Calculated properties

## chalcopyrite magnesium germanium arsenide
r²SCAN+rVV10 results
mass density: 4.20 g/cc
decomposition energy ΔEd (compound minus competing phases): 13 meV per atom
atomization energy per atom: 3.35 eV atom⁻¹

## Ga₁₆Ni₇Ti₆ (Fm-3m, #225), (331) surface, treated as non-magnetic
r²SCAN+rVV10 results
specific surface energy: 1.78 J m⁻²

## SrRu2Ga2C (P4/mmm)
r2SCAN results
magnetization M: 0.00 μ_B/atom

## Zr₃C₂N (Immm, #71), (103) surface
r2SCAN results
specific surface energy: 1.62 J m⁻²